DFT results

PET-MAD-S 1.6 (machine-learned potential) predicts that AuCu3-type YIn$_{3}$ (biaxially strained by +1% in the (001) plane) has a strain energy per atom of 1.222 meV per atom and a direction-averaged in-plane stress σ$_{ip}$ (positive for tension) of 0.792 GPa. rigid-ion Morse (force field) predicts that periclase (MgO) (biaxially strained by -1.2% in the (111) plane) has a strain energy per atom of 3.041 meV per atom and a direction-averaged in-plane stress σ$_{ip}$ (positive for tension) of -4.345 GPa. MEAM (force field) predicts that rock-salt TiC [Fm-3m] (+0.8% biaxial strain in the (001) plane) has a strain energy per atom of 2.461 meV per atom and a direction-averaged in-plane stress σ$_{ip}$ (positive for tension) of 4.490 GPa. PET-MAD-S 1.6 (machine-learned potential) gives zinc-blende AlP (biaxially strained by -4.5% in the (001) plane) a strain energy per atom of 36.51 meV per atom and a direction-averaged in-plane stress σ$_{ip}$ (positive for tension) of -6.763 GPa. r2SCAN predicts that galena (PbS) (biaxially strained by +2% in the (001) plane) has a strain energy per atom of 9.103 meV per atom and a direction-averaged in-plane stress σ$_{ip}$ (positive for tension) of 2.651 GPa. Tersoff (force field) predicts that cubic GaAs (-1.5% uniaxial strain parallel to [001]) has a strain energy per atom of 1.520 meV per atom and a uniaxial stress (tension positive) of -1.421 GPa. PBE predicts that B$_{2}$NAs [P$\bar{4}$m2] (+1.5% uniaxial strain parallel to [110]) has a strain energy per atom of 2.239 meV per atom and a uniaxial stress (tension positive) of 5.003 GPa. PET-MAD-S 1.6 (machine-learned potential) gives InAl$_{2}$BN$_{4}$ [P$\bar{4}$2m] (+1% uniaxial strain parallel to [001]) a strain energy per atom of 0.712 meV per atom and a uniaxial stress (tension positive) of 2.262 GPa. LDA gives GaBNAs [P-6m2] (-1% biaxial strain in the (0001) plane) a strain energy per atom of 5.657 meV per atom and a direction-averaged in-plane stress σ$_{ip}$ (positive for tension) of -5.937 GPa. PBE predicts that GaBPSb [P3m1] (-4.5% [0001] uniaxial strain, lateral dimensions fixed) has a strain energy per atom of 30.34 meV per atom and a uniaxial stress (tension positive) of -11.34 GPa. PET-OMAD-S (machine-learned potential) gives α-rhombohedral B (biaxially strained by -2.4% in the (10$\bar{1}$0) plane) a strain energy per atom of 14.93 meV per atom and a direction-averaged in-plane stress σ$_{ip}$ (positive for tension) of -14.57 GPa. PBE predicts that zinc-blende AlSb (+3% [110] uniaxial strain, lateral dimensions fixed) has a strain energy per atom of 7.417 meV per atom and a uniaxial stress (tension positive) of 2.584 GPa. GFN1-xTB (tight binding) gives wurtzite InN [P6$_{3}$mc] (biaxially strained by +1.5% in the (0001) plane) a strain energy per atom of 3.200 meV per atom and a direction-averaged in-plane stress σ$_{ip}$ (positive for tension) of 1.938 GPa. PET-MAD-S 1.6 (machine-learned potential) gives löllingite (FeAs$_{2}$) (-1.5% uniaxial strain parallel to [100]) a strain energy per atom of 3.136 meV per atom and a uniaxial stress (tension positive) of -4.359 GPa. GFN1-xTB (tight binding) gives C [Fd-3m] (+2% biaxial strain in the (001) plane, other dimensions held) a strain energy per atom of 17.73 meV per atom and a direction-averaged in-plane stress σ$_{ip}$ (positive for tension) of 24.53 GPa. PET-MAD-S 1.6 (machine-learned potential) gives ordered Mg$_{0.75}$Zn$_{0.25}$O [Pm$\bar{3}$m] (biaxially strained by -1% in the (001) plane) a strain energy per atom of 1.915 meV per atom and a direction-averaged in-plane stress σ$_{ip}$ (positive for tension) of -3.369 GPa. rigid-ion Morse (force field) gives B3 ZnO (biaxially strained by +1.5% in the (001) plane) a strain energy per atom of 1.199 meV per atom and a direction-averaged in-plane stress σ$_{ip}$ (positive for tension) of 1.055 GPa. PBE gives wurtzite BP (biaxially strained by +1% in the (0001) plane) a strain energy per atom of 3.178 meV per atom and a direction-averaged in-plane stress σ$_{ip}$ (positive for tension) of 4.379 GPa. PET-OMAD-S (machine-learned potential) gives rock-salt ZrN [Fm-3m] (+1.5% uniaxial strain along [110]) a strain energy per atom of 2.303 meV per atom and a uniaxial stress (tension positive) of 4.179 GPa. SevenNet-l3i5+D3(BJ) (machine-learned potential) predicts that KYS2 [R-3m] (+1.5% biaxial strain in the (0001) plane) has a strain energy per atom of 3.207 meV per atom and a direction-averaged in-plane stress σ$_{ip}$ (positive for tension) of 1.339 GPa. r2SCAN gives cubic Na3SbSe4 [I-43m] (+0.5% biaxial strain in the (001) plane) a strain energy per atom of 0.113 meV per atom and a direction-averaged in-plane stress σ$_{ip}$ (positive for tension) of 0.189 GPa. PBE predicts that BeZnS$_{2}$ [P3m1] ((0001) biaxial strain, ε$_{∥}$ = +3%, ε$_{⊥}$ = 0) has a strain energy per atom of 15.95 meV per atom and a direction-averaged in-plane stress σ$_{ip}$ (positive for tension) of 4.905 GPa. PBEsol predicts that greenockite (CdS) ((0001) biaxial strain, ε$_{∥}$ = +1.5%, ε$_{⊥}$ = 0) has a strain energy per atom of 3.978 meV per atom and a direction-averaged in-plane stress σ$_{ip}$ (positive for tension) of 1.966 GPa. GFN1-xTB (tight binding) gives BN [F-43m] (+3% uniaxial strain along [110]) a strain energy per atom of 13.29 meV per atom and a uniaxial stress (tension positive) of 23.55 GPa.